Computed values

At the rev-vdW-DF2 level, Ni2Se3S in C2/m (C2/m configuration, 33% heteroatomic pairs) shows a N(E) within ~0.4 eV of EF of 0.505 states/eV per atom and an energy measured from that of the C2/m ordering with an unlike-pair fraction of 42% of 1.435 meV atom⁻¹.